Computed values

Task: estimate the r²SCAN+rVV10 shifted to the HSE06 gap result for tetragonal RbKNa2S2 (space group P4mm).
Answer: photon energy hν at the 1 per micron onset of direct absorption 3.58 eV, calculated blueshift of the absorption onset from the bandgap 0.08 eV, photon energy hν at the 10 per micron onset of direct absorption 4.46 eV, α_direct at λ = 589 nm 0.00 per μm and η_max of an ideal 0.5 μm thick solar cell (direct transitions only) 0.9 %

Task: estimate the r²SCAN result for orthorhombic NiPdVSe4 (space group Imma).
Answer: net magnetization 0.2 μB/atom